First-principles data

- Ga2SiTe (space group I-42d, #122), gap: HSE06, wavelength: 2000, thickness: 500: an independent-particle absorption spectrum (r2SCAN, shifted to HSE06's gap) calculated absorption onset relative to the band gap 0.31 eV, index of refraction at 2000 nm 3.44, birefringence value (Δn) at λ = 2000 nm 0.034
- Ag2HgGeTeS3 (space group Cm, #8), gap: own, wavelength: 2000, thickness: 500: DFT-r2SCAN calculated absorption onset relative to the band gap 0.24 eV, calculated Kane energy parameter of the lowest vertical band-to-band transition 1.06 eV, index of refraction at 2000 nm 2.89, birefringence value (Δn) at λ = 2000 nm 0.133
- CuP2 (space group P21/c, #14): an independent-particle absorption spectrum (r2SCAN, shifted to HSE06's gap) calculated absorption onset relative to the band gap 0.43 eV, birefringence value (Δn) at λ = 589 nm 0.456, index of refraction at 589 nm 4.49
- Sc2WO6 (space group P42/mnm, #136): an independent-particle absorption spectrum (r2SCAN, shifted to HSE06's gap) calculated absorption onset relative to the band gap 0.46 eV, birefringence value (Δn) at λ = 589 nm 0.088, index of refraction at 589 nm 2.27